| crystal | case | theory | remark | result |
|---|---|---|---|---|
| α-cristobalite SiO2(101) with OSiMe3 and OH coverages of 2.4 and 2.4 nm⁻² | surface Si atom (bonded to O and 2 C, and to O of the adsorbate; 1.4 Å below the adsorbate-free surface's top heavy atom) beside reacted SO2 (turned into CH3O2S (with CH3 from the slab, on Si)), coverage 0.61 per nm² | HSE06 ΔSCF on r2SCAN+rVV10 geometries | its lab check passed, but had no case like this; one of several forms of this termination; other products may be lower | binding energy E_b of the silicon 2p3/2 level with respect to the vacuum level of the surface without adsorbates (calibrated to one measured line) 106.47 eV; silicon 2p3/2 core-electron binding energy shift (ΔCEBE) from the same level in the substrate -1.40 eV |
| bare Ru(0001) surface | Si atom (bonded to 4 Br) of intact adsorbed SiBr4, coverage 0.99 per nm² | r2SCAN ΔSCF on r2SCAN+rVV10 geometries | its lab check passed, but had no case like this; at best metastable, as a reacted form is lower | Si 2p3/2 binding energy (referenced to the Fermi level, calibrated to one measured line) 101.73 eV |
| unpassivated silicon (100) in the p(2×2) tilted-dimer structure | surface Si atom (bonded to 3 Si, and to C of the adsorbate; 0.4 Å below the adsorbate-free surface's top heavy atom; one of 2 alike) beside the adsorbed product of the step MgCp2 → Mg(C5H5)* + C5H5*, coverage 0.85 per nm² | PBEsol ΔSCF on r2SCAN+rVV10 geometries | its lab check passed, but had no case like this; the product may have lower forms | binding energy E_b of the silicon 2p3/2 level with respect to the vacuum level of the surface without adsorbates (calibrated to one measured line) 104.91 eV; silicon 2p3/2 core-electron binding energy shift (ΔCEBE) from the same level in the substrate 0.57 eV |
| β-Si3N4 (0001) surface without adsorbates | surface Si atom (bonded to 3 N and H; 0.4 Å below the adsorbate-free surface's top heavy atom; one of 2 alike) beside reacted B2H6 (split into B2H5 (on N and Si) and H (on Si)), coverage 0.67 per nm² | HSE06 ΔSCF on r2SCAN+rVV10 geometries | its lab check passed, but had no case like this; the surface is metastable, as it has a lower form; other products may be lower | binding energy E_b of the silicon 2p3/2 level with respect to the vacuum level of the surface without adsorbates (calibrated to one measured line) 107.21 eV; silicon 2p3/2 core-electron binding energy shift (ΔCEBE) from the same level in the substrate 0.40 eV |
| bare Rh(111) surface | Si atom (bonded to C and 3 Cl) of intact adsorbed SiMeCl3, coverage 1.01 per nm² | RPBE ΔSCF on r2SCAN+rVV10 geometries | its lab check passed, but had no case like this; at best metastable, as a reacted form is lower | Si 2p3/2 binding energy (referenced to the Fermi level, calibrated to one measured line) 102.65 eV |
| dimer-reconstructed Si0.5Ge0.5(100) bearing OH on Si and H on Ge in all dimers, in an alternating left-right pattern along the row | Si atom (in H2ISi; bonded to 2 H and I, and to Ge of the surface) of reacted SiH2I2 (split into H2ISi (on Ge) and I (on Si)), coverage 0.82 per nm² | HSE06 ΔSCF on r2SCAN+rVV10 geometries | its lab check passed, but had no case like this; one random arrangement of the alloy; other products may be lower | binding energy E_b of the silicon 2p3/2 level with respect to the vacuum level of the surface without adsorbates (calibrated to one measured line) 105.30 eV; silicon 2p3/2 core-electron binding energy shift (ΔCEBE) from the same level in the substrate 1.57 eV |
| TiN(111) with a mixed O/OH termination (O:OH = 2:1) filling all sites of the next N layer | Si atom (in Cl5Si2; bonded to 3 Cl and Si) of the adsorbed product of the step O-H* + Si2Cl6 → O-Si(SiCl3)Cl2* + HCl (SiCl3 = trichlorosilyl), coverage 1.08 per nm² | RPBE ΔSCF on r2SCAN+rVV10 geometries | its lab check passed, but had no case like this; an idealized termination; the product may have lower forms | Si 2p3/2 binding energy (referenced to the Fermi level, calibrated to one measured line) 102.96 eV |
| OH/H-terminated AlN(10-10) (one OH on each top-layer Al, one H on each top-layer N) | Si atom (bonded to 2 H and 2 Cl, and to O of the surface) of intact adsorbed SiH2Cl2, coverage 1.08 per nm² | PBEsol ΔSCF on r2SCAN+rVV10 geometries | its lab check passed, but had no case like this; the surface is metastable, as it has a lower form | binding energy E_b of the silicon 2p3/2 level with respect to the vacuum level of the surface without adsorbates (calibrated to one measured line) 106.70 eV |